DFT results

compound  space group  system  theory  remark  result
CHNH(a) → HCN(a) + H(a) on the Cu(111) facet  -  -  r2SCAN+rVV10//rev-vdW-DF2  the same calculation in rev-vdW-DF2 missed its lab check  Ea from the adsorbed reactant 1.46 eV
diffusion of nickel atoms through the body-centred cubic tungsten lattice  -  -  DFT-r2SCAN  this method missed its lab check  ΔE_sub of Ni relative to the most stable Ni state there 0.00 eV; relative stability of the Ni_W–V_W pair (energy above the most stable Ni state there) 3.32 eV; ΔE of the Ni interstitial or interstitialcy vs. the most stable Ni configuration there 5.70 eV
bare molybdenum(110)  -  reaction pyrrole → C4H4N* + H* (by C-H scission), 1.12 nm² cell  RPBE//r2SCAN+rVV10  r2SCAN+rVV10 missed its lab check on barriers  activation energy from the adsorbed state 0.89 eV; transition-state level, with the zero of energy at the separated reactants 0.02 eV
cyclo-C(CH2CH3)(SiI3)CHCHCHCH/NiSi(111) (Ni/Si termination)  -  -  rev-vdW-DF2  this method missed its lab check  ΔE_ads (negative for stable adsorption) -1.88 eV; formation energy relative to CH4(g), SiH4(g), HI(g) and H2(g) 3.13 eV
a-InGaZnO4  -  Ga atom (bonded to 5 O; 3.85 Å from the defect) at interstitial H (charge -1; as H on metal; nearest metals Zn at 1.7 Å, Ga at 1.9 Å, In at 3.0 Å, In at 3.3 Å and Zn at 3.4 Å)  LAK on r2SCAN geometries  such values missed their lab check; a learned potential made the glass; usually not the lowest form at this charge  nuclear quadrupole coupling constant C_Q of ⁷¹Ga 6.7 MHz
hydroxylated α-cristobalite SiO2(101) with 4.9 single silanols per nm²  -  reaction O-Mg(C5H5)* + H2O → O-Mg(OH)* + CpH (co-reactant's ligand exchange; following O-H* + MgCp2 → O-Mg(C5H5)* + CpH; the grafted Mg is bonded to one O and one OH of the surface), 1.63 nm² cell  transition-state theory on ωB97M-V//r2SCAN+rVV10 with a CCSD(T) cluster correction  r2SCAN+rVV10 missed its lab check on barriers; the products lie above the transition state  log k (base 10, s⁻¹) referenced to the adsorbed state, T = 400 °C 7.4
isolated system of one neutral rhodium atom and one neutral palladium atom  -  lowest electronic state found, spin-unrestricted  scalar-relativistic Hartree-Fock  unlike r2SCAN's  twice the total spin projection (2S_z) at 0.45 Å 7; twice the total spin projection (2S_z) at 0.5 Å 7; twice the total spin projection (2S_z) at 0.6 Å 3; twice the total spin projection (2S_z) at 0.7 Å 3
polar orthorhombic (Pca21) Hf0.5Zr0.5O2 with Al on 6.25% of the cation sites and compensating vacancies on 1.56% of the O sites  -  (111) film at +1% biaxial strain, one quasi-random Hf15Zr15Al2O63 cell, uniform polarization reversal with oxygen crossing the cation planes, through Pbcm  r2SCAN+rVV10  -  anion switching displacement relative to the cations (mean) 0.784 Å; path-averaged effective charge of an anion -2.02 e
clean surface of amorphous Al2O3  -  reaction Al(acnac)* + Hacnac(g) → Al(acnac)2* + H* (on O) (acnac = 4-iminopent-2-en-2-olate) at a top Al atom (originally bonded to 3 O), 1.11 nm² cell  RPBE//r2SCAN+rVV10  not checked against measurements; a state may be metastable; crowded by its periodic images; one patch of a glass that a learned potential made  ΔE_rxn for the ligand-uptake step -0.87 eV
a-InGaZnO (In:Ga:Zn = 5:1:6)  -  O atom (bonded to 1 In, 1 Ga and 2 Zn; 2.81 Å from the defect) at interstitial H (charge -1; as H on metal; nearest metals Zn at 1.6 Å, Zn at 1.7 Å, In at 2.7 Å, In at 3.4 Å and Ga at 3.6 Å)  DFT-r2SCAN  such values missed their lab check; a learned potential made the glass; usually not the lowest form at this charge; includes a lasting rearrangement of the glass  ¹⁷O C_Q 1.70 MHz; EFG asymmetry parameter η 0.88
O vacancy near the interface of HfO2/SiO2 on Si(001)  -  2.6 Å into the amorphous SiO2 from interface 3, the second interface of SiO2 with HfO2, at a site bonded to 1 Hf + 1 Si  HISS  one site in one model; a metastable level in HSE06; the same calculation in HSE06 missed its lab check  Et − Ev (+2/+1), Si 0.50 eV; Et − Ev (+1/0), Si 0.58 eV
monoclinic Pd7Se2  P21/c  r2SCAN structure, axes b < a < c  DFT-PBEsol  -  resistivity × mean free path (constant MFP, based on direction-averaged conductivity) 25.3 ×10⁻¹⁶ Ω m²